otherwise hydrogen-covered silicon (110) face, band of the Ge-Si stretch of SiH2 bonded to Cl and Ge (one mode per cell) at the reacting site after the step SiH2Cl2(g) → SiH2Cl* + Cl* (at two bonded surface atoms (bare Si and bare Ge)), 1.3 nm² cell by rev-vdW-DF2 (remark: the product may have lower forms) → mean length of the bonds involved in the stretch 2.416 Å
interstitial H near the interface of amorphous HfO2 on amorphous SiO2, 4.0 Å into the amorphous HfO2 from interface 1, bonded to 1 O at charge +2, bonded to 3 Hf at charge -1 by r2SCAN (remark: one site in one model; the H stays a proton, with its electrons on the stack's own atoms; its depth differs with its charge; the same calculation in HSE06 missed its lab check) → effective U for charge state 0 -3.35 eV
clean Ir(111) surface, band of the Ir-C stretch of CH3 bonded to Ir (one mode per cell) at the reacting site after the step Pt(MeCp)Me3 → Pt(MeCp)Me2* + Me*, 1.0 nm² cell by PBEsol (remark: other bonds also changed, which the equation doesn't show; the product may have lower forms) → mean length of the bonds involved in the stretch 2.107 Å
unsupported (011) nanosheet comprising 8 cationic layers of m-Hf0.5Zr0.5O2 (P21/c), Hf and Zr in alternate planes, with 1 × (3 O replaced by 2 N) on each face per 38 Å² cell by r2SCAN+rVV10 (remark: not checked against measurements) → ⟨d_M–O⟩ for μ_3-O at the lower-E_vac surface 2.15 Å, average Bader charge of O bonded to 3 cations at the surface with the lower vacuum level -1.35 e